Formula; Space group; Case; Functional; Remark; Electron affinity [eV]; measured
CsNC; #38; (010) surface plane, t_film = 8.6 Å; DFT-PBEsol; -; 1.4; -
BiSbTe3; #160; nanosheet, 2L; DFT-HSE06; doubtful; 4.3; -
SiGe; #156; (11-20) surface plane, 6.0-Å-thick slab passivated with hydrogen; DFT-r2SCAN; -; 3.1; -
HfO2; -; (100) film, about 8 Å thick; HSE06@PBE; -; 2.5; -
Pb3Br4Cl2; -; nanosheet; DFT-PBEsol; -; 4.5; -
rutile GeO2; P42/mnm; (100) surface, 6.6 Å film; PBE+D3(BJ); -; 6.6; -
WSeS; -; nanosheet; DFT-PBEsol; doubtful; 3.3; -
FeAsS; P21/c; (010) surface, 14.0 Å film; DFT-PBE; doubtful; 4.7; -
ZrTiP2Cl2; Pm; sheet, 3 layers; DFT (LDA); doubtful; 5.6; -
Ga3PAsSb; #156; (11-20) surface plane, t_film = 6.2 Å; WC; -; 4.7; -
gamma-GaSe; #160; nanosheet, 2L; WC; -; 3.9; GaSe (phase not stated): electron affinity = 3.35 eV
GeSiO4; #65; (010) surface plane, t_film = 15.3 Å; PBE+D3(BJ); -; 5.5; -
Ga2SeS; #186; nanosheet, 3L; PBE+D3(BJ); doubtful; 3.7; -
SnSiGe2; #31; (100) surface plane, 4.1-Å-thick slab passivated with hydrogen; DFT-PBE; -; 3.0; -
GaAlP2; I-42d; (110) surface, 7.7 Å film; HSE06@PBE; -; 4.0; -
RbAlO2; #33; (100) surface plane, t_film = 8.5 Å; DFT (LDA); -; 1.0; -